Simulation summary

1. Mg2RuZn in Imm2, #44: r2SCAN mean ε2 over 800–2500 nm (interband only, no Drude term) 20
2. SrCd2Ga2 in I4/mmm, #139: r2SCAN mean ε2 over 800–2500 nm (interband only, no Drude term) 14
3. ZrIrZn2 in Pmmn, #59: r2SCAN mean ε2 over 800–2500 nm (interband only, no Drude term) 14
4. MnRh4Ga3 in R-3m, #166: r2SCAN mean ε2 over 800–2500 nm (interband only, no Drude term) 24
5. TiMnCo2 in P4/mmm, #123: r2SCAN mean ε2 over 800–2500 nm (interband only, no Drude term) 23
6. Y4GeTe2S in P2/m: r2SCAN+rVV10 mean ε2 over 800–2500 nm (interband only, no Drude term) 7.4
7. Sc8CP3Te4 in R-3m: r2SCAN mean ε2 over 800–2500 nm (interband only, no Drude term) 5.0
8. BaRuSi in P4/nmm, #129: r2SCAN mean ε2 over 800–2500 nm (interband only, no Drude term) 17
9. TiNiSi-type MnCoSi: r2SCAN mean ε2 over 800–2500 nm (interband only, no Drude term) 24
10. La2ZrPt4Ga3 in P-4m2, #115: r2SCAN mean ε2 over 800–2500 nm (interband only, no Drude term) 36
11. NdNiGe3 in Cmmm: r2SCAN mean ε2 over 800–2500 nm (interband only, no Drude term) 26
12. LaYPd3 in Cmcm: r2SCAN mean ε2 over 800–2500 nm (interband only, no Drude term) 28
13. Hf6IrAl2 in P-62m, #189: r2SCAN mean ε2 over 800–2500 nm (interband only, no Drude term) 28
14. BaPd2Au10 in Fmmm: r2SCAN mean ε2 over 800–2500 nm (interband only, no Drude term) 34
15. HfCuSi in I4/mmm, #139: r2SCAN mean ε2 over 800–2500 nm (interband only, no Drude term) 18
16. La4GeTe3 in I4/mmm, #139: r2SCAN+rVV10 mean ε2 over 800–2500 nm (interband only, no Drude term) 4.9